First-principles data

reaction of adsorbed Ir(acac) with adsorbed H to give adsorbed Ir and adsorbed Hacac on Ir(100), Hacac: acetylacetone (enol), acac: acetylacetonate / rev-vdW-DF2 (remark: this method puts whole depositions too far uphill) / reaction energy with each species adsorbed separately: 0.21 eV